{"compound": "low-density a-InGaZnO4 (ρ = 4.75 g/cm³)", "system": "In atom (neighbours O at 2.03, 2.04, 2.11 and 2.12 Å; nearest metal Ga at 3.39 Å; 3.14 Å from the defect) at interstitial H (charge 0; as H on metal; nearest metals Zn at 1.8 Å, Zn at 1.8 Å, In at 2.7 Å, Ga at 2.9 Å and In at 3.1 Å)", "method": "LAK on r²SCAN geometries", "remark": "a learned potential made the glass; the structure isn't a minimum in HSE06; this form is never the stable one in HSE06", "integrated s spin density within the atom's PAW sphere [electrons]": -0.002, "p-projected spin density integrated over the atomic PAW sphere [electrons]": -0.003, "d-orbital spin population in the atom's PAW sphere [electrons]": 0.001}